First-principles data

Task: estimate the HISS result for the V(Si)–Zr(Si) complex in α-quartz SiO2 (net magnetization 0 μB (q = 0), 1 μB (q = -1)).
Answer: mass-weighted displacement ΔQ between the charge states (0/-1) 9.48 amu^½ Å and largest displacement of an atom between the charge states (0/-1) 1.34 Å

Q: What does HSE06 at r²SCAN's lattice give for C on O's site next to interstitial H in HfO2 (space group Pca21) (charge +1, at a 3-fold site of O, C1 symmetry)?
A: The bond length H-C (at the defect) is 1.090 Å.